DFT results

Fe2Zn3Ge [P63/mmc]
functional: r²SCAN
calculated band gap: 0.00 eV

Mg₅CaSe₆ [C2/m, No. 12]
functional: GLLB-SC
calculated band gap: 4.43 eV

Pt₂ZrSe₆ [C2/m, No. 12], ε_biax = +2.4% in the (001) plane
functional: evGW0@PBEsol
calculated band gap: 1.02 eV

SiC₂N₄ [Pn3̄m, No. 224]
functional: WC
calculated band gap: 3.98 eV